Simulation summary

At the HISS level, a near-interface V_O for SiO2 on polar 4H-SiC faces, model 3 (2.3 Å deep in a-SiO2 on C-face 4H-SiC (000-1), interface 2, 2 Si neighbours) (remark: one site in one model; a metastable level in HSE06; the same calculation in HSE06 missed its lab check) shows an Et − Ev (+2/+1), 4H-SiC of 0.26 eV.
At the TASK level, interstitial oxygen near the 4H-SiC(0001)/Al2O3 interface (5.2 Å past interface 2 into amorphous Al2O3 on the 4H-SiC(000-1) C face, bonds to 2 Al when charged 0, to 3 Al when charged -2) (remark: one site in one model; one charge is only metastable; the defect moves or rebonds away from this site; the same calculation in HSE06 missed its lab check) shows an Et − Ev (0/-1), 4H-SiC of -0.29 eV.